Simulation summary

compound  symmetry  system  theory  out-of-plane displacement of outer calcium atoms (positive away from the slab centre) [angstrom]
Ca2VN3  C2/c  (010) surface, ending in 2 Ca over 2 N  r²SCAN  -0.18